Calculated properties

We ran r2SCAN+rVV10 on the reaction Si-O + H2 → Si-H + H-O of one molecule with one Si-O bond in a-Zn$_{2}$SiO$_{4}$ (at a representative 1.68 Å Si–O bond, attacked Si coordinated by 4 O, leaving O by 1 Si and 3 Zn at 87°, 108° and 108° to the bond) (remark: a learned potential made the glass; other bonds change too; reducing the cations instead may be far more favourable) and found that its zero-point correction to the reaction energy (from the free gas and the empty glass) is 0.29 eV.

We ran TASK on a Ga vacancy with added 2 H near the interface of Al$_{2}$O$_{3}$ on GaN(0001) (3.4 Å inside GaN from interface 1, Al$_{2}$O$_{3}$/GaN on the (0001) Ga face) (remark: one site in one model; a metastable level in HSE06; the same calculation in HSE06 missed its lab check) and found that its transition level above valence band of GaN (0/-1) is 0.55 eV.

When a self-supporting film (orientation (10$\bar{1}$1), thickness 0.78 nm) of tantalum disilicide in P6$_{2}$22 ([1$\bar{2}$10] transport at 300 K, 20-atomic-layer slab with two Si-terminated surfaces, each cleaved 0.67 Å above the underlying Si layer, from projections onto atom-centered spheres) is calculated with r2SCAN, the share of the ballistic conductance (layer 7 from the top, Ta) is 10.9 %, the share of the ballistic conductance (layer 8 from the top, Si) is 1.8 %, the share of the ballistic conductance (layer 9 from the top, Si) is 1.0 %, the share of the ballistic conductance (layer 10 from the top, Si) is 1.6 %, the share of the ballistic conductance (layer 11 from the top, Si) is 1.1 % and the share of the ballistic conductance (layer 12 from the top, Si) is 1.0 %.

We ran ωB97M-V/SMD//B3LYP-D4 on the aqueous cleavage of the Si-Si bond of SiH-Si at a corner of a ten-atom cage cut from silicon and capped with H, as on a (111) face (a cluster model of silicon) by F⁻ with NH4⁺ (3 further explicit waters, etchant at 1 mol/L, its parts already together, direct path with no adduct) (remark: this method missed its lab check; rough, as its top isn't a saddle; B3LYP-D4 and ωB97M-V disagree, so the saddle may be misplaced) and found that its Gibbs energy barrier at 25 °C (largest rise from the reactants or any minimum reached first) is 110.2 kJ/mol and its log10 of the Eyring rate per bond in s⁻¹ (25 °C, 1 mol/L of preassociated etchant) is -6.5.

We ran BEEF-vdW + harmonic transition-state theory on rescaled rev-vdW-DF2 geometries and vibrations on B out-diffusion at the Si/Ti-terminated Ti$_{5}$Si$_{3}$(0001) surface (2.1 B atoms/nm², from the lowest-energy site at a depth of 2.15–4.3 Å to the lowest-energy site within 2.15 Å below the surface) (remark: not checked against measurements) and found that its log10 of the rate constant in s⁻¹ (200 °C) is -20.0, its log10 of the rate constant in s⁻¹ (300 °C) is -14.2 and its log10 of the rate constant in s⁻¹ (400 °C) is -10.1.

We ran r2SCAN on a Ga vacancy near the interface between HfO$_{2}$ and GaAs(110) (5.0 Å deep in GaAs at the lower interface 2, GaAs(110)/HfO$_{2}$, 4 As neighbours) (remark: one site in one model; the same calculation in HSE06 missed its lab check) and found that its transition level above valence band of GaAs (-2/-3) is 0.52 eV.

We ran DLPNO-CCSD(T)/CBS//B3LYP-D4 plus ωB97M-V/SMD solvation on the cleavage of the Si–O bond of Si(OH)$_{2}$F-OH by F⁻ in water (with 3 extra explicit water molecules and 1 M etchant, via an associative route) (remark: this method missed its lab check) and found that its log10 of the Eyring rate per bond in s⁻¹ (25 °C, 1 mol/L of etchant) is -0.9.

We ran HSE06 on near-interface O interstitial in Si$_{4}$O$_{5}$N$_{2}$/Si(001) (5.4 Å into the Si from interface 1, bonded to 2 Si at charge 0) (remark: one site in one model; shallow levels aren't counted) and found that its stable charge across the gap of Si is 0.00 e.